AlTaO4 (space group P-421m) by r2SCAN meta-GGA → elastic shear modulus 131 GPa, E 333 GPa
K5Na13Ba9O18 (space group P31m) by r2SCAN+rVV10 → elastic shear modulus 29 GPa, E 72 GPa
Rb6Pb6Ti4Si2O21 (space group P-31m) by r2SCAN meta-GGA → elastic shear modulus 22 GPa, E 55 GPa
Ca3Dy2O6 (space group C2/m) by r2SCAN meta-GGA → elastic shear modulus 66 GPa, E 164 GPa
Zr₂Ti₂C₃As (space group P6₃/mmc, hexagonal) by r2SCAN meta-GGA → elastic shear modulus 145 GPa, E 351 GPa
BaSr₈CaSi₄Se₈ (space group P2₁/m, monoclinic) by r2SCAN meta-GGA → elastic shear modulus 25 GPa, E 63 GPa
Rb₂YPd₅As₂ (space group Cmcm, orthorhombic) by r2SCAN meta-GGA → elastic shear modulus 14 GPa, E 36 GPa
TaMo₂Te₅I (space group Pmmn, orthorhombic) by r2SCAN+rVV10 → elastic shear modulus 29 GPa, E 70 GPa
Cs2Rb2Ge4Ta2O15 (space group C2) by r2SCAN meta-GGA → elastic shear modulus 25 GPa, E 64 GPa
TiNbN₂ (space group R3̄m, rhombohedral) by r2SCAN meta-GGA → elastic shear modulus 169 GPa, E 429 GPa
LaSbSiO6 (space group P312) by r2SCAN meta-GGA → elastic shear modulus 70 GPa, E 184 GPa
Hf3SbN2 (space group P63/mmc) by r2SCAN meta-GGA → elastic shear modulus 56 GPa, E 153 GPa